DFT results

- CaB$_2$S$_4$ (space group Cc): r2SCAN meta-GGA elastic constant C$_{46}$ 1.7 GPa
- ordered Bi$_2$Se$_{0.5}$S$_{2.5}$ (space group C2/m): r²SCAN+rVV10 elastic constant C$_{46}$ -7.9 GPa
- Pb$_2$K$_2$Ge$_2$O$_7$ (space group P$\bar{3}$): r2SCAN meta-GGA elastic constant C$_{11}$ 101 GPa, elastic constant C$_{12}$ 40.4 GPa, elastic constant C$_{13}$ 19.3 GPa, elastic constant C$_{33}$ 58.5 GPa, elastic constant C$_{44}$ 17.9 GPa, elastic constant C$_{14}$ -3.5 GPa
- Cr$_4$MnZnS$_8$ (space group F$\bar{4}$3m): r2SCAN meta-GGA elastic constant C$_{11}$ 132 GPa, elastic constant C$_{12}$ 69.8 GPa, elastic constant C$_{44}$ 50.7 GPa